Computed values

Q: What does phonons alone in PBEsol, at 300 K give for Sc3MgO (space group Pm-3m)?
A: The 300 K mean free path of conduction electrons is 9.3 nm.

Task: estimate the the bands' velocities (r2SCAN, with PBEsol's spin-orbit correction) result for tetragonal Pt3Sc2Ca (space group P4/mmm).
Answer: intraband plasma energy at the r2SCAN level 6.09 eV